Calculations on CuInS2 (100) [Pnma] (12.8 Å thick film) with HSE06 yield a mean NN distance of 2.283 Å, a distance between the top and bottom atomic planes of the slab of 12.23 Å and a min. internuclear distance of 2.155 Å. Calculations on a (101) film of Sr2Sb2Te (about 12 Å thick (on the ordered crystal's own axes), with Bi for the outermost Sb) with PBEsol yield a mean NN distance of 3.151 Å, a vertical height h between the lowest and highest atoms of 10.93 Å and a substituent–host NN distance in the slab of 2.994 Å.